First-principles data

At the PET-MAD-S 1.6 (machine-learned potential) level, ZrNbGe4 (zirconium niobium germanide) in F222 shows a formation energy per atom of -0.43 eV per atom. According to PET-OMAD-S (machine-learned potential), Ba5Cl2Br8 in P4/n has a formation energy per atom of -2.41 eV per atom. At the PET-OMat-S (machine-learned potential) level, AgTlSe2 (silver thallium selenide) in P3m1 shows a formation energy per atom of -0.16 eV per atom. At the DFT-PBE level, SrZrRu6Si4 (strontium zirconium ruthenium silicide) in P6/mmm (remark: doubtful: it includes the strain energy of another functional's geometry) shows a formation energy per atom of -0.43 eV per atom. According to DFT-PBE, CrAsO4 in I-4 has a formation energy per atom of -1.31 eV per atom. As measured, CrAsO4 (phase not stated) has a formation enthalpy of -1062.1 kJ/mol (298.15 K). According to DFT-PBE, RhPt3Al6 in P3m1 (remark: doubtful: it includes the strain energy of another functional's geometry) has a formation energy per atom of -0.93 eV per atom. At the DFT (LDA) level, Lu2GaP3 (lutetium gallium phosphide) in P-6m2 shows a formation energy per atom of -0.89 eV per atom. At the MACE-MPA-0 (machine-learned potential) level, Hf4WC5 (hafnium tungsten carbide) in R-3m shows a formation energy per atom of -0.82 eV per atom. At the DFT-PBEsol level, the Hf-Zr-W-Cr compound HfZrW2Cr2 in Imm2 shows a formation energy per atom of -0.09 eV per atom. At the DFT-PBEsol level, LaLuO3 (lanthanum lutetium oxide) in P3m1 (remark: doubtful: it includes the strain energy of another functional's geometry) shows a formation energy per atom of -3.57 eV per atom. According to PBE+U, GdBO3 in C2/c has a formation energy per atom of -3.50 eV per atom. According to SevenNet-l3i5 (machine-learned potential), KScHf2O6 (potassium scandium hafnium oxide) in P4/mmm has a formation energy per atom of -2.97 eV per atom.